Calculated properties

Be1 Te1 (P6_3mc, no. 186)
functional: G0W0 from r2SCAN (with r2SCAN's spin-orbit coupling added)
theoretical direct QP gap (G₀W₀+SOC): 3.97 eV
theoretical Eg,dir − Eg (G0W0+SOC): 0.89 eV

Mg7NiO8 (R-3m)
functional: r2SCAN+U
mass density: 3.99 g/cc
decomposition energy ΔEd (compound minus competing phases): 6 meV atom⁻¹

As1 Bi2 S2 (C2/m, no. 12)
functional: DFT-HSE06
theoretical band gap: 0.63 eV

Br12 Ge4 H12 N3 Rb1 (P1, no. 1)
functional: r2SCAN+rVV10
enthalpy of formation: -0.69 eV/atom

Ba3 Ge2 La2 S4 (R-3m, no. 166)
functional: r2SCAN+rVV10
mass density: 5.08 g/cc
decomposition energy ΔEd (compound minus competing phases): 22 meV atom⁻¹
cohesive energy (E_coh): 5.21 eV/atom
density of states at the Fermi level: 0.28 per eV per atom

BaGe2 (P-3m1), (10-11) surface
functional: DFT-r2SCAN
surface energy: 0.57 J m⁻²

B4 Ca1 Ru4 (P4_2/n, no. 86)
functional: DFT-PBEsol
K0: 231 GPa

Be2 Cd1 Hg1 Te4 (I-42m, no. 121)
functional: DFT-r2SCAN
theoretical band gap: 1.26 eV